Calculated properties

compound, case, theory, remark, C_Q (e²qQ/h) of ¹⁷O [MHz], electric field gradient asymmetry parameter
amorphous In-Ga-Zn oxide (In:Ga:Zn = 1:1:2), "O atom (bonded to 1 In, 1 Ga and 1 Zn; 2.98 Å from the defect) at interstitial H (charge -1; as H on metal; nearest metals Ga at 1.6 Å, In at 2.2 Å, Zn at 2.6 Å, Zn at 2.7 Å and Ga at 3.6 Å)", r2SCAN, such values missed their lab check; a learned potential made the glass; usually not the lowest form at this charge; includes a lasting rearrangement of the glass, 5.83, 0.63